Simulation summary

According to r²SCAN+rVV10, Sr3GeO (space group Pnma) has a formation enthalpy of -1.64 eV per atom.

At the r²SCAN level, KNbWO6 (space group P1) shows a formation enthalpy of -2.59 eV per atom.

At the rev-vdW-DF2 level, KBa3F6 (space group R-3m) shows a formation enthalpy of -3.58 eV per atom.

According to r²SCAN, BaGe5 (space group Imma, #74) has a formation enthalpy of -0.19 eV per atom.

At the r²SCAN+rVV10 level, Li4MnZr2Cl12 (space group Cmmm, #65) shows a formation enthalpy of -2.05 eV per atom.

According to r²SCAN+rVV10, Y2HS2 (space group P4/nmm, #129) has a formation enthalpy of -1.94 eV per atom.

At the r²SCAN level, RbBF4 (space group R3m) shows a formation enthalpy of -3.21 eV per atom. In experiments on RbBF4 (Pnma), the formation enthalpy is -1880 kJ/mol, or -3.247 eV/atom.

At the r²SCAN+rVV10 level, CrSBr (space group Pmmn) shows a formation enthalpy of -1.07 eV per atom.

According to r²SCAN+rVV10, NiCr2Se2S2 (space group C2/m) has a formation enthalpy of -0.80 eV per atom.

According to r²SCAN, Si2S3 (space group P-31m) has a formation enthalpy of -0.65 eV per atom.

At the r²SCAN+D4 level, ZrNCl (space group P4/nmm, #129) shows a formation enthalpy of -1.99 eV per atom.

According to r²SCAN, Zr5NiBi3 (space group P6_3/mcm, #193) has a formation enthalpy of -0.51 eV per atom.